- CdO$_6$TeTi (#163): r2SCAN average volume per atom 12.4 Å3/atom
- Zr3NbAl2N2 (P3m1): r2SCAN average volume per atom 15.8 Å3/atom
- BiO$_4$Sc (#65): evGW0@r2SCAN theoretical min. direct gap 2.102 eV, optical transition energy (median) 8.467 eV
- LaAlRu2O6 (R3): HSE06 theoretical bandgap 1.41 eV